Simulation summary

Sn on Hf's site next to interstitial N in monoclinic HfO2 (P21/c) was studied in HSE (remark: N_i can rearrange into a lower defect), where its complex binding energy for Sn_Hf⁰ + Nᵢ⁺³ -> (Sn_Hf-Nᵢ)⁺³ (energy released on pairing) equals 0.41 eV, its complex binding energy for Sn_Hf⁰ + Nᵢ⁺² -> (Sn_Hf-Nᵢ)⁺² (energy released on pairing) equals 0.12 eV, its complex binding energy for Sn_Hf⁰ + Nᵢ⁺¹ -> (Sn_Hf-Nᵢ)⁺¹ (energy released on pairing) equals 0.12 eV, its complex binding energy for Sn_Hf⁰ + Nᵢ⁰ -> (Sn_Hf-Nᵢ)⁰ (energy released on pairing) equals 0.27 eV and its complex binding energy for Sn_Hf⁰ + Nᵢ⁻¹ -> (Sn_Hf-Nᵢ)⁻¹ (energy released on pairing) equals 0.31 eV.